Calculated properties

HfZrO4 (Pc), Ga on Hf's site next to N on O's site, polar orthorhombic phase, Hf and Zr in alternate (001) planes, charge -1, spin 1/2, on the O site with 2 Hf and 1 Zr at a mean 2.11 Å, about C1 symmetry by HSE (remark: this charge is never the stable one) => net spin on all the Ga atoms -0.01 electrons, net spin on all the Hf atoms -0.01 electrons, net spin on all the N atoms 0.88 electrons, net spin on all the O atoms 0.14 electrons, net spin on all the Zr atoms -0.01 electrons
zinc-blende GaP (F-43m), Mg on Ga's site next to a vacancy of P, charge -1, spin 1/2, about Cs symmetry by HSE => net spin on all the Ga atoms 0.62 electrons, net spin on all the Mg atoms 0.05 electrons, net spin on all the P atoms 0.33 electrons
InGaZnO4 (P2/m), Li on Zn's site next to Mg on Zn's site, Ga and Zn ordered in rows, charge +1, spin 1, about Cs symmetry by HSE => net spin on all the Ga atoms -0.03 electrons, net spin on all the In atoms -0.01 electrons, net spin on all the Li atoms -0.01 electrons, net spin on all the Mg atoms 0.00 electrons, net spin on all the O atoms 2.05 electrons, net spin on all the Zn atoms 0.00 electrons
alpha-gallium mononitride, Mn_Ga–In_Ga center, charge +1, spin 3/2, about C1 symmetry by PBEsol on HSE06 geometries => net spin on all the Ga atoms 0.13 electrons, net spin on all the In atoms 0.01 electrons, net spin on all the Mn atoms 2.69 electrons, net spin on all the N atoms 0.16 electrons